DFT-r2SCAN run on In-Zn-O in the amorphous phase (In:Zn at. ratio 5:1), In atom (bonded to 6 O; 3.86 Å from the defect) at an O vacancy holding two H (charge +2; as one H on metal and a hydroxyl; the missing O was bonded to 3 In; nearest metals In at 2.0 Å, In at 2.3 Å, In at 2.7 Å, Zn at 2.8 Å and In at 3.5 Å) (remark: not checked against measurements; a learned potential made the glass; without the cell's charged background, about 0.2 eV higher per unit of positive charge; with the core hole its sign may differ) finished: initial-state In 1s binding-energy shift (relative to its element's mean in the defect-free film) = -0.11 eV, initial-state In 1s binding-energy shift (relative to the same atom without the defect) = 0.27 eV